Calculated properties

rhombohedral Ni3InSnSe2 (space group R-3m), neutral selenium self-interstitial (Se_i), 28-atom cell, from the pure elements by PET-OMat-S (machine-learned potential) → formation energy 2.68 eV